Simulation summary

Within r2SCAN, HfSb2 (space group P4/nmm) is found to have a density of states within about 0.2 eV of the Fermi level of 0.353 states/eV per atom.
Mo2SiGe3 (space group Cm) was studied in r2SCAN (remark: doubtful: the average over energy may be far from the value at the Fermi level itself, and can even change the other way), where its density of states within about 0.2 eV of the Fermi level equals 0.114 states/eV per atom.